DFT results

Q: What does r2SCAN meta-GGA give for amorphous 72HfO₂·28SiO₂ (remark: a learned potential made the glass)?
A: The static k value is 13.642.

Q: What does r2SCAN+rVV10 give for amorphous 85.7SiO₂·14.3Y₂O₃ (remark: a learned potential made the glass)?
A: The mass density is 3.033 g/cm^3, the E is 73.166 GPa, the mean cation coordination number is 4.591, the bond length (mean) is 1.859 angstrom and the formation energy relative to the pure elements is -3.174 eV atom⁻¹.

Q: What does r2SCAN+rVV10 give for amorphous 50.4B₂O₃·49.6SiO₂ (remark: a learned potential made the glass)?
A: The minimum thermal conductivity at 300 K (Cahill-Pohl model) is 0.79 W m⁻¹ K⁻¹, the Cahill-Pohl minimum thermal conductivity at high temperature is 0.84 W m⁻¹ K⁻¹, the longitudinal sound velocity is 4.05 km/s and the shear sound velocity is 2.41 km/s.

Q: What does r2SCAN+rVV10 give for amorphous Ta₂₈.₅₇O₇₁.₄₃ (remark: a learned potential made the glass)?
A: The minimum thermal conductivity at 300 K (Cahill-Pohl model) is 0.76 W m⁻¹ K⁻¹, the Cahill-Pohl minimum thermal conductivity at high temperature is 0.82 W m⁻¹ K⁻¹, the longitudinal sound velocity is 4.02 km/s and the shear sound velocity is 2.20 km/s.

Q: What does r2SCAN+rVV10 give for amorphous Al₀.₈₉La₀.₁₁O₀.₇₀₄N₀.₅₃₁ (remark: a learned potential made the glass)?
A: The harmonic vibrational heat capacity per unit mass at 100 K is 0.191 J/(g K), the harmonic vibrational heat capacity per unit mass at 150 K is 0.329 J/(g K), the harmonic vibrational heat capacity per unit mass at 200 K is 0.451 J/(g K), the harmonic vibrational heat capacity per unit mass at 250 K is 0.552 J/(g K), the harmonic vibrational heat capacity per unit mass at 300 K is 0.631 J/(g K) and the harmonic vibrational heat capacity per unit mass at 400 K is 0.740 J/(g K).

Q: What does r2SCAN+rVV10 give for amorphous Zr₀.₅₅Si₀.₃₇La₀.₀₈O₁.₄₀₁N₀.₃₇₂ (remark: a learned potential made the glass)?
A: The average Born dynamical charge of lanthanum is 4.35 e, the average Born dynamical charge of nitrogen is -2.76 e, the average Born dynamical charge of oxygen is -2.34 e, the average Born dynamical charge of silicon is 3.44 e and the average Born dynamical charge of zirconium is 4.88 e.

Q: What does r2SCAN+rVV10 give for amorphous SiO₀.₂₄N₁.₁₇₃ (remark: a learned potential made the glass)?
A: The average Born dynamical charge of nitrogen is -2.38 e, the average Born dynamical charge of oxygen is -2.02 e and the average Born dynamical charge of silicon is 3.28 e.

Task: estimate the r2SCAN meta-GGA result for amorphous Zr₆₅W₁₄Cu₁₂Si₉ (remark: a learned potential made the glass).
Answer: mass density 7.903 g/cm^3, average atomic coordination 12.123, bond length (mean) 3.048 angstrom and formation energy relative to the pure elements -0.044 eV atom⁻¹

Q: What does r2SCAN+rVV10 give for amorphous Al79Y21 oxide (remark: a learned potential made the glass)?
A: The minimum thermal conductivity at 300 K (Cahill-Pohl model) is 1.3 W m⁻¹ K⁻¹, the Cahill-Pohl minimum thermal conductivity at high temperature is 1.6 W m⁻¹ K⁻¹, the longitudinal sound velocity is 6.98 km/s and the shear sound velocity is 3.76 km/s.

Task: estimate the r2SCAN with HSE06's shift result for amorphous Si87Y13 oxide (remark: a learned potential made the glass).
Answer: calculated Eg (Tauc) 6.770 eV and refractive index (633 nm) 1.544

Q: What does r2SCAN+rVV10 give for amorphous Sb43Ge25Te32 (remark: a learned potential made the glass)?
A: The mass density is 5.863 g/cm^3, the E is 31.238 GPa, the average atomic coordination is 3.023, the bond length (mean) is 2.779 angstrom and the formation energy relative to the pure elements is 0.087 eV atom⁻¹.

Task: estimate the r2SCAN+rVV10 result for amorphous 52.8HfO₂·13.8Al₂O₃·11.9La₂O₃·21.4ZrO₂ (remark: a learned potential made the glass).
Answer: harmonic vibrational heat capacity per unit mass at 500 K 0.409 J/(g K) and harmonic vibrational heat capacity per unit mass at 600 K 0.423 J/(g K)

Task: estimate the r2SCAN+rVV10 result for amorphous Ge22Se78 (remark: a learned potential made the glass).
Answer: harmonic vibrational heat capacity per unit mass at 500 K 0.315 J/(g K) and harmonic vibrational heat capacity per unit mass at 600 K 0.317 J/(g K)

Q: What does r2SCAN with HSE06's shift give for amorphous B₄₄N₂₆H₃₀ (2.040 g/cm3) (remark: a learned potential made the glass; this method failed a lab check: refractive index)?
A: The refractive index (633 nm) is 2.156.

Q: What does r2SCAN+rVV10 give for amorphous 70In₂O₃·30Ga₂O₃ (remark: a learned potential made the glass)?
A: The mass density is 6.40 g/cm^3.

Task: estimate the r2SCAN+rVV10 result for amorphous 89Al₂O₃·11La₂O₃ (remark: a learned potential made the glass).
Answer: high-frequency dielectric constant 3.00 and ε_static 10.9

Q: What does r2SCAN+rVV10 give for amorphous Al₀.₉₄Zr₀.₀₆O₁.₂₇N₀.₁₇₃ (remark: a learned potential made the glass)?
A: The minimum thermal conductivity at 300 K (Cahill-Pohl model) is 1.4 W m⁻¹ K⁻¹, the Cahill-Pohl minimum thermal conductivity at high temperature is 1.9 W m⁻¹ K⁻¹, the longitudinal sound velocity is 8.06 km/s and the shear sound velocity is 4.38 km/s.

Task: estimate the r2SCAN+rVV10 result for amorphous 65.9SiO₂·15.6Y₂O₃·18.5ZrO₂ (remark: a learned potential made the glass).
Answer: harmonic vibrational heat capacity per unit mass at 100 K 0.220 J/(g K), harmonic vibrational heat capacity per unit mass at 150 K 0.338 J/(g K), harmonic vibrational heat capacity per unit mass at 200 K 0.431 J/(g K), harmonic vibrational heat capacity per unit mass at 250 K 0.504 J/(g K), harmonic vibrational heat capacity per unit mass at 300 K 0.563 J/(g K) and harmonic vibrational heat capacity per unit mass at 400 K 0.648 J/(g K)

Task: estimate the HSE06 hybrid DFT result for a Se atom occupying a Zr site (SeZr) in amorphous Zr₃₃.₃₃O₆₆.₆₇ (mean over sites) (remark: this method missed its lab check; a learned potential made the glass).
Answer: vertical transition level (+2 → +1) relative to the valence band maximum 4.26 eV, E_CBM − ε_vert(+2→+1) 0.97 eV, vertical transition level (+1 → +2) relative to the valence band maximum -0.19 eV, E_CBM − ε_vert(+1→+2) 5.38 eV, vertical transition level (+1 → 0) relative to the valence band maximum 2.44 eV and E_CBM − ε_vert(+1→0) 2.77 eV

Task: estimate the r2SCAN+rVV10 result for amorphous Zr62Ba38 oxide (remark: a learned potential made the glass).
Answer: minimum thermal conductivity at 300 K (Cahill-Pohl model) 0.72 W m⁻¹ K⁻¹, Cahill-Pohl minimum thermal conductivity at high temperature 0.77 W m⁻¹ K⁻¹, longitudinal sound velocity 4.44 km/s and shear sound velocity 2.27 km/s

Task: estimate the r2SCAN meta-GGA result for amorphous 56.2Al₂O₃·29.7TiO₂·14.1MgO (remark: a learned potential made the glass).
Answer: static k value 12.306

Q: What does r2SCAN+rVV10 give for amorphous Ge₂₃Sb₂₃Se₅₄ (remark: a learned potential made the glass; this method failed its lab check; its conductivities tend to be low)?
A: The Allen–Feldman thermal conductivity κAF at T = 100 K is 0.145 W m⁻¹ K⁻¹, the Allen–Feldman thermal conductivity κAF at T = 150 K is 0.154 W m⁻¹ K⁻¹, the Allen–Feldman thermal conductivity κAF at T = 200 K is 0.157 W m⁻¹ K⁻¹, the Allen–Feldman thermal conductivity κAF at T = 250 K is 0.159 W m⁻¹ K⁻¹, the Allen–Feldman thermal conductivity κAF at T = 400 K is 0.161 W m⁻¹ K⁻¹ and the Allen–Feldman thermal conductivity κAF at T = 500 K is 0.161 W m⁻¹ K⁻¹.

Q: What does r2SCAN with HSE06's shift give for amorphous La84Al16 oxide (remark: a learned potential made the glass)?
A: The calculated Eg (Tauc) is 4.968 eV and the refractive index (633 nm) is 2.030.

Q: What does r2SCAN+rVV10 give for amorphous Hf₀.₇₂Sr₀.₂₈O₁.₀₆₇N₀.₄₃₆ (remark: a learned potential made the glass)?
A: The harmonic vibrational heat capacity per unit mass at 100 K is 0.130 J/(g K), the harmonic vibrational heat capacity per unit mass at 150 K is 0.184 J/(g K), the harmonic vibrational heat capacity per unit mass at 200 K is 0.225 J/(g K), the harmonic vibrational heat capacity per unit mass at 250 K is 0.255 J/(g K), the harmonic vibrational heat capacity per unit mass at 300 K is 0.277 J/(g K) and the harmonic vibrational heat capacity per unit mass at 400 K is 0.305 J/(g K).

Task: estimate the r2SCAN+rVV10 result for amorphous As₁₁Sb₁₇Se₆₁S₁₁ (remark: a learned potential made the glass).
Answer: average Born dynamical charge of arsenic 2.03 e, average Born dynamical charge of sulfur -1.52 e, average Born dynamical charge of antimony 3.03 e and average Born dynamical charge of selenium -0.96 e

Q: What does r2SCAN+rVV10 give for amorphous Si51C21N15H13 at 2.253 g/cm³ (remark: a learned potential made the glass)?
A: The high-frequency dielectric constant is 7.47 and the ε_static is 11.3.

Task: estimate the r2SCAN+rVV10 result for amorphous B75N15Si10 at 2.677 g/cm³ (remark: a learned potential made the glass).
Answer: harmonic vibrational heat capacity per unit mass at 500 K 1.42 J/(g K) and harmonic vibrational heat capacity per unit mass at 600 K 1.54 J/(g K)

Q: What does HSE06 hybrid DFT give for an interstitial Cu atom (Cuᵢ) in amorphous Hf₃₃.₃₃O₆₆.₆₇ (mean over sites) (remark: this method missed its lab check; a learned potential made the glass)?
A: The vertical transition level (0 → +1) relative to the valence band maximum is 3.13 eV, the E_CBM − ε_vert(0→+1) is 2.47 eV, the vertical transition level (0 → -1) relative to the valence band maximum is 5.31 eV, the E_CBM − ε_vert(0→-1) is 0.30 eV, the vertical transition level (-1 → 0) relative to the valence band maximum is 2.85 eV and the E_CBM − ε_vert(-1→0) is 2.77 eV.

Task: estimate the r2SCAN+rVV10 result for amorphous As₂₉S₇₁ (remark: a learned potential made the glass).
Answer: mass density 2.78 g/cm^3

Q: What does r2SCAN+rVV10 give for amorphous Ge25Ga8Te67 (remark: a learned potential made the glass)?
A: The harmonic vibrational heat capacity per unit mass at 100 K is 0.180 J/(g K), the harmonic vibrational heat capacity per unit mass at 150 K is 0.203 J/(g K), the harmonic vibrational heat capacity per unit mass at 200 K is 0.213 J/(g K), the harmonic vibrational heat capacity per unit mass at 250 K is 0.218 J/(g K), the harmonic vibrational heat capacity per unit mass at 300 K is 0.221 J/(g K) and the harmonic vibrational heat capacity per unit mass at 400 K is 0.224 J/(g K).

Task: estimate the r2SCAN+rVV10 result for amorphous As17Sb13Se70 (remark: a learned potential made the glass).
Answer: mass density 4.70 g/cm^3

Task: estimate the HSE06 hybrid DFT result for amorphous Si₀.₅₃Ta₀.₄₁Ti₀.₀₆O₁.₉₂N₀.₁₉ (remark: a learned potential made the glass).
Answer: calculated band gap Eg including band-tail states 3.576 eV